Simulation summary

| Formula | Space group | System | measured | Method | Remark | Result |
|---|---|---|---|---|---|---|
| Ge | - | substitutional phosphorus dopant (P_Ge), site fraction 1/32 | - | optB86b-vdW | doubtful: it includes the strain energy of another functional's geometry | energy of substitution 0.54 eV |
| LiFeN | P63mc | (11-20) slab, 7.3 Å thin film | - | GGA-PBEsol | doubtful | work function Φ 3.46 eV |
| MoSeTe | P-3m1 | sheet, 1 layer | - | PBE+D3(BJ) | - | average nearest-neighbor distance 2.596 Å; thickness between the outermost atoms 3.494 Å; unit-cell parameter a 3.387 Å |
| Fe4Co | - | (100)-oriented film, film thickness ~11 Å, {211}-oriented with respect to the parent cubic axes | - | revPBE | - | work function Φ 3.40 eV |
| WMoO6 | Pm | sheet, 2 layers | - | rVV10 | - | harmonic average of the effective mass of holes over crystal directions 1.235 m₀ |
| YSc2N3 | P-3m1 | neutral antisite yttrium on the scandium sublattice (Y_Sc), 24-atom supercell, elemental reference states | - | GGA-PBEsol | - | formation energy E_f 0.74 eV |
| MoSe2 | - | phosphorus-for-selenium substitution (P_Se) in a sheet, 7.14% P substitution | - | GGA-PBEsol | - | thickness between the outermost atoms 3.354 Å; ⟨dNN⟩ (dopant site, 3-fold coordination) 2.367 Å; relative change in area per atom 0.305 % |
| In2GaAs3 | P3m1 | neutral Ga vacancy, 24-atom cell, from the pure elements | - | LDA | doubtful: it includes the strain energy of another functional's geometry | formation energy E_f 3.18 eV |
| GaAl4As3Sb2 | Cm | beryllium-for-aluminum substitution (Be_Al) (site 4 of 4), site fraction 1/12 | - | GGA-PBE | - | unit-cell parameter a 7.171 Å; unit-cell edge length b 4.142 Å; c-axis lattice parameter 17.35 Å; ⟨dNN⟩ (dopant site, 4-fold coordination) 2.396 Å; ΔV/V (per-atom volumes) -2.126 % |
| In4AlP3As2 | R3m | (11-20) slab, 4.2 Å thin film | - | HSE | - | conduction band minimum below the vacuum level 3.35 eV |
| Sc3CuRu2 | P-3m1 | - | - | GGA-PBE | - | mean atomic volume 16.7 Å³/atom |
| W6Cr7 | R-3m | (10-11) slab, 8.2 Å thin film | - | r²SCAN | doubtful: it includes the strain energy of another functional's geometry | E_surf 3.62 J m⁻² |
| GaVTe4 | P2/m | neutral Ga vacancy, 24-atom cell | - | PBE+D3(BJ) | - | DOS within ~0.4 eV of EF 0.623 states/eV per atom; net μ_spin per cell 0.002 Bohr magnetons; largest single-site spin moment (m_max) 0.893 Bohr magnetons |
| Al5In3P3As2Sb3 | Pm | - | - | LDA | doubtful: it includes the strain energy of another functional's geometry | enthalpy of formation -0.24 eV atom⁻¹ |
| Ta | Im-3m | (111) surface, 9.6 Å film | Ta (Im-3m): mean surface energy = 2.5 J/m² (solid at melting point) | GGA-PBE | - | E_surf 2.74 J m⁻² |
| ordered Sc0.75In0.25N | Cmmm | - | - | HSE | - | theoretical energy band gap 1.88 eV |
| HfZrO4 | I41/a | (110) surface, 3.6 Å film | - | GGA-PBE | - | ionization energy 6.17 eV |
| PbSiGe2 | R3m | neutral antisite lead on the silicon sublattice (Pb_Si), 28-atom supercell, elemental reference states | - | revPBE | doubtful: it includes the strain energy of another functional's geometry | formation energy E_f 0.70 eV |
| ZrNi4Zn | F-43m | niobium-for-zirconium substitution (Nb_Zr), site fraction 1/4 | - | GGA-PBEsol | - | unit-cell parameter a 6.660 Å; ⟨dNN⟩ (dopant site, 16-fold coordination) 2.765 Å; ΔV/V (per-atom volumes) -1.085 % |
| 1T-HfS2 | P-3m1 | two-dimensional structure, 3-layer stack | - | SevenNet-0+D3(BJ) (machine-learned potential) | - | cleavage energy Ecl 0.44 J m⁻² |
| RuCuAl4 | R-3m | neutral antisite copper on the ruthenium sublattice (Cu_Ru), 24-atom supercell, elemental reference states | - | r²SCAN | doubtful: it includes the strain energy of another functional's geometry | formation energy E_f 0.53 eV |
| Ge2SiC | R3m | (11-20) surface, 3.5 Å film | - | LDA | - | conduction band minimum below the vacuum level 4.32 eV |
| NiIn2 | I4/mcm | - | - | GGA-PBEsol | - | mean atomic volume 18.0 Å³/atom |
| TiTaSi4 | F222 | zirconium-for-titanium substitution (Zr_Ti), site fraction 1/6 | - | r²SCAN | - | energy of substitution 0.21 eV |
| Ta2O5 | Pmmn | (010) slab, 19.5 Å thin film | - | GGA-PBEsol | - | ionization energy 5.64 eV |
| LiSc | P4/nmm | - | - | GGA-PBEsol | - | DOS within ~0.2 eV of EF 1.241 states/eV per atom |
| CoNiAl2 | P21 | (001) slab, 13.7 Å thin film | - | r²SCAN | - | work function Φ 4.47 eV |
| rutile GeO2 | P42/mnm | (100) surface, 11.1 Å film | - | revPBE+D3(BJ) | - | conduction band minimum below the vacuum level 6.16 eV |
| LiGaTe2 | R3m | (11-20) slab, 6.6 Å thin film | - | r²SCAN | doubtful: it includes the strain energy of another functional's geometry | E_surf 0.24 J m⁻² |
| Zn2CdF2Br4 | I4/mmm | - | - | PET-MAD-S 1.6 (machine-learned potential) | - | bulk modulus B 39 GPa |
| Y3AlO6 | Cm | (010) surface, 3.5 Å film | - | revPBE | - | ionization energy 4.90 eV |
| K2PtC2 | P-3m1 | P substituting for C, 1 in 12 | - | PET-OMAD-S+D3(BJ) (machine-learned potential) | - | energy of substitution 0.67 eV |